Simulation summary

- low-density amorphous InGaZnO4 (4.75 g/cm³), O atom (neighbours Ga at 1.82 Å (which has 4 O), Zn at 1.95 Å (4 O), In at 2.08 Å (5 O); 3.28 Å from the defect) at an O vacancy (charge +1; the missing O was bonded to 2 In, 1 Ga and 1 Zn; nearest metals Ga at 2.1 Å, In at 2.1 Å, Zn at 2.6 Å, In at 2.6 Å and Zn at 3.5 Å): HSE06 on r²SCAN geometries (remark: a learned potential made the glass; this form is never the stable one in HSE06) s-like net spin within the atom's PAW radius 0.007 electrons, p-orbital spin population in the atom's PAW sphere 0.035 electrons
- amorphous SiO2 with 4.1 OH per nm², reaction C2F3O2* + H* → CF3COOH at a full inhibitor layer of CF3COOH (bound by CF3COOH + OH* → C2O2F3* + H2O; 3.4 per nm²), 1.45 nm² cell: HSE06-D3(BJ)//r²SCAN+rVV10 (remark: r2SCAN+rVV10 missed its lab check on layers' densities and losses; one patch of a glass that a learned potential made; the adsorbed product is no minimum; the slab has a lower form) ΔE_rxn (adsorbed products) 0.80 eV, product desorption energy 0.59 eV